First-principles data

1. YGe<sub>2</sub> (107) (I4<sub>1</sub>/amd): DFT-PBEsol work function 4.02 eV
2. NaAcS<sub>2</sub> (I4<sub>1</sub>/amd): the Bethe-Salpeter equation (on r2SCAN's bands) binding energy of the lowest singlet exciton by the Bethe-Salpeter equation 0.388 eV, height of the first bright exciton above the lowest singlet 0.000 meV, separation of the lowest singlet from the first that isn't dark 0.000 meV, total oscillator strength of the first bright exciton 0.22 per nm³, best-polarised oscillator strength of the first bright exciton 0.7 per nm³